Calculated properties

## monoclinic BaAgInP₂(1 0 0) (space group C2/m), thickness t = 12.9 Å
r²SCAN+D4 results
theoretical bandgap: 0.50 eV

## tetragonal FrRb₃Te₂ (space group P-4m2), Vac_Rb (q = 0) center (site 1 of 3), cell size N_atoms = 24
LDA results
remark: doubtful: the moment doesn't fit the electron count, so bands are partly filled on this k-mesh
theoretical widest DOS gap near the Fermi level E_F: 1.513 eV
theoretical gap between the highest occupied and lowest unoccupied levels: 0.000 eV